HSE06 run on ordered Hf0.5Zr0.5O2 (space group No. 7), Ta–vacancy defect pair (Ta_Hf–V_O), polar orthorhombic phase, Hf and Zr in alternate (001) planes, charge 0, spin 1/2, on the O site with 2 Hf and 2 Zr at a mean 2.19 Å, about C1 symmetry, nucleus: Hf with 7 O at 2.04 to 2.25 Å, 3.51 Å from the atom with the most spin (remark: hardly checked against measurements for such a metal; the isotropic part lacks core polarization) finished: smallest-magnitude principal value of the ¹⁷⁷Hf hyperfine tensor = 15.4 MHz, ¹⁷⁷Hf principal hyperfine coupling constant (middle by magnitude) = 16.1 MHz, principal component of A(¹⁷⁷Hf) with the largest absolute value = 17.4 MHz
HSE06 run on zircon-type hafnium orthosilicate, B–F defect pair (B_Si–F_O), charge -1, spin 1/2, about Cs symmetry, nucleus: Hf with 7 O at 2.09 to 2.32 Å and 1 F at 2.18 Å, 3.39 Å from the atom with the most spin (remark: this charge is never the stable one; the isotropic part lacks core polarization) finished: smallest-magnitude principal value of the ¹⁷⁷Hf hyperfine tensor = 27.4 MHz, ¹⁷⁷Hf principal hyperfine coupling constant (middle by magnitude) = 27.8 MHz, principal component of A(¹⁷⁷Hf) with the largest absolute value = 31.6 MHz
HSE06 run on monoclinic HfO2 (space group P21/c), La on Hf's site next to N on O's site, charge -1, spin 1/2, on the O site with 4 Hf at a mean 2.20 Å, about C1 symmetry, nucleus: Hf with 6 O at 2.04 to 2.32 Å and 1 N at 2.17 Å, 2.17 Å from the atom with the most spin (remark: this charge is never the stable one; the isotropic part lacks core polarization) finished: smallest-magnitude principal value of the ¹⁷⁷Hf hyperfine tensor = -17.9 MHz, ¹⁷⁷Hf principal hyperfine coupling constant (middle by magnitude) = -19.5 MHz, principal component of A(¹⁷⁷Hf) with the largest absolute value = -21.4 MHz
HSE06 run on 2H-aluminum nitride, Hf–Mg defect pair (Hf_Al–Mg_Al), charge +1, spin 1/2, about Cs symmetry, nucleus: Hf with 5 N at 2.01 to 2.92 Å, part of the defect, 5.03 Å from the atom with the most spin (remark: the isotropic part lacks core polarization) finished: smallest-magnitude principal value of the ¹⁷⁷Hf hyperfine tensor = 4.15 MHz, ¹⁷⁷Hf principal hyperfine coupling constant (middle by magnitude) = 4.16 MHz, principal component of A(¹⁷⁷Hf) with the largest absolute value = 5.93 MHz
HSE06 run on monoclinic zirconium dioxide, C–Hf defect pair (C_O–Hf_Zr), charge +1, spin 1/2, on the O site with 3 Zr at a mean 2.09 Å, about C1 symmetry, nucleus: Hf with 6 O at 2.08 to 2.27 Å and 1 C at 2.22 Å, part of the defect, 2.22 Å from the atom with the most spin (remark: the isotropic part lacks core polarization) finished: smallest-magnitude principal value of the ¹⁷⁷Hf hyperfine tensor = -12.5 MHz, ¹⁷⁷Hf principal hyperfine coupling constant (middle by magnitude) = -16.3 MHz, principal component of A(¹⁷⁷Hf) with the largest absolute value = -17.3 MHz